Calculated properties

Compound	Symmetry	System	Method	Volume [Å³/atom]
SnGeO4	I-4m2	-1% biaxial strain in the (001) plane	rigid-ion Morse (force field)	11.6